{"formula": "Ti3Nb2Ru5", "sg": "P2/m", "xc": "r²SCAN", "formation energy [eV/atom]": -0.61}